Simulation summary

Compound	Space group	Case	Functional	Remark	Result
La2P4PtRh3	C222, orthorhombic	neutral lanthanum vacancy defect (Vac_La), 30-atom simulation cell	DFT (PBEsol)	-	density of states within about 0.4 eV of the Fermi level 0.558 states/eV per atom
Rb2CrF6	Fm-3m	neutral Rb interstitial, 36-atom cell	DFT (PBEsol)	-	density of states within about 0.4 eV of the Fermi level 0.447 states/eV per atom; spin polarisation near the Fermi level 100 %; net spin moment of the cell 9 μB; largest spin moment on one atom 1.951 μB
C3Nb2Ti	C2/m, monoclinic	neutral titanium on the niobium site (Ti_Nb) (site 2 of 3), 36-atom simulation cell	r2SCAN meta-GGA	-	density of states within about 0.4 eV of the Fermi level 0.321 states/eV per atom
Al8CoSc2	P4/mmm, tetragonal	substitutional niobium on the scandium site (Nb_Sc), on 1 of 8 sublattice sites	HSE06 hybrid DFT	-	density of states within about 0.4 eV of the Fermi level 0.259 states/eV per atom
Al13Co4	Pnnm, orthorhombic	-	r2SCAN meta-GGA	-	density of states within about 0.4 eV of the Fermi level 0.291 states/eV per atom
AlNi4Zr5	P4/m, tetragonal	-	DFT (PBEsol)	-	density of states within about 0.4 eV of the Fermi level 0.790 states/eV per atom
C12Nb7P2Ta7V7	R3, rhombohedral	two solute atoms far from each other	SG4	-	density of states within about 0.4 eV of the Fermi level 0.501 states/eV per atom
La4Ni3Sb8	P-4m2, tetragonal	-	DFT (PBEsol)	-	density of states within about 0.4 eV of the Fermi level 0.586 states/eV per atom
HfN4TiZr2	I-4m2, tetragonal	neutral nitrogen vacancy defect (Vac_N) (next to 2 Hf, 1 Ti and 3 Zr), 32-atom simulation cell	BEEF-vdW	-	density of states within about 0.4 eV of the Fermi level 0.409 states/eV per atom
In2Ni	Fddd, orthorhombic	-	HSE12	-	density of states within about 0.4 eV of the Fermi level 0.311 states/eV per atom
Fe3Ir12Mo	P4/mmm, tetragonal	-	HSE06 hybrid DFT	not the ground state	density of states within about 0.4 eV of the Fermi level 0.516 states/eV per atom; spin polarisation near the Fermi level 16.13 %; largest spin moment on one atom 3.697 μB
Hf2S10TaZr2	P-3m1, trigonal	neutral zirconium vacancy defect (Vac_Zr), 45-atom simulation cell	r2SCAN+D3(BJ)	-	density of states within about 0.4 eV of the Fermi level 0.365 states/eV per atom